Computed values

SiH₂OH(ads) → SiH₂(ads) + OH(ads) on Ru(10-15) was studied in harmonic transition-state theory on optB88-vdW//rev-vdW-DF2 (remark: the same calculation in rev-vdW-DF2 missed its lab check on barriers; a bond is so stretched that an adsorbate may be little more than its pieces; the barrier may be far too high, as the path may not begin at the reactant's lowest pose), where its lg(k_fwd/s⁻¹) at 200 °C equals 2.4, its lg(k_fwd/s⁻¹) at 300 °C equals 4.2 and its lg(k_fwd/s⁻¹) at 400 °C equals 5.4. CHCHCCHCH(ads) → CHCHC(ads) + C₂H₂(ads) on Mo(110) was studied in harmonic transition-state theory on rev-vdW-DF2 (remark: this method missed its lab check on barriers), where its lg(k_fwd/s⁻¹) at 200 °C equals 7.0, its lg(k_fwd/s⁻¹) at 300 °C equals 8.1, its lg(k_fwd/s⁻¹) at 400 °C equals 8.9 and its log10 of the reverse rate coefficient in s⁻¹ per surface site at 300 °C, for unit coverages of the reacting species equals 1.0.